Computed values

Formula & Symmetry & Case & Method & Result \\
\hline
cubic CsZr$_{2}$(AsO$_{4}$)$_{3}$ & No. 198 & - & r²SCAN & density 4.03 g/cm³; energy above competing phases 10 meV/atom; cohesive energy 5.32 eV/atom \\
cubic Sc$_{3}$Se$_{3}$S & No. 214 & - & r²SCAN & density 4.35 g/cm³; energy above competing phases 28 meV/atom; cohesive energy 5.23 eV/atom; states at Fermi level 0.42 per eV per atom \\
trigonal Ta$_{3}$Au$_{2}$C & No. 156 & - & r²SCAN & density 16.44 g/cm³; energy above competing phases 110 meV/atom; cohesive energy 6.68 eV/atom; states at Fermi level 0.86 per eV per atom \\
rhombohedral LaYbYHfSe$_{6}$ & No. 146 & - & r²SCAN & density 6.14 g/cm³; energy above competing phases 84 meV/atom; cohesive energy 5.14 eV/atom \\
monoclinic CsCo$_{24}$Ge$_{26}$ & No. 6 & - & r²SCAN & density 7.16 g/cm³; energy above competing phases 100 meV/atom; cohesive energy 4.23 eV/atom; states at Fermi level 0.13 per eV per atom \\
monoclinic Bi$_{7}$MoO$_{8}$(NO$_{3}$)$_{8}$ & No. 8 & - & r²SCAN+rVV10 & density 5.98 g/cm³; energy above competing phases 145 meV/atom; cohesive energy 3.95 eV/atom \\
hexagonal Na$_{3}$Be$_{2}$ZnP$_{3}$ & No. 189 & - & r²SCAN & density 2.47 g/cm³; energy above competing phases 29 meV/atom; cohesive energy 3.05 eV/atom \\
BaSc2IrGe & P4/nmm & - & r²SCAN & density 5.96 g/cm³; energy above competing phases 32 meV/atom; cohesive energy 5.08 eV/atom; states at Fermi level 0.52 per eV per atom \\
Li4Sr3Si2N6 & C2/m & - & r²SCAN & density 3.91 g/cm³; energy above competing phases -17 meV/atom; cohesive energy 4.39 eV/atom \\
Rb3Mg4Au3Sb2O12 & C2/m & - & r²SCAN & density 7.04 g/cm³; energy above competing phases 87 meV/atom; cohesive energy 4.22 eV/atom \\
Ni11Pt2B12 & C2/m & - & r²SCAN & density 9.14 g/cm³; energy above competing phases 35 meV/atom; cohesive energy 5.69 eV/atom; states at Fermi level 0.27 per eV per atom \\
Ga23Ge2As11P12 & P3m1 & no spin & HSE & density 4.70 g/cm³ \\